AgNaSn2Br6 in R3; r2SCAN; theoretical energy band gap 2.93 eV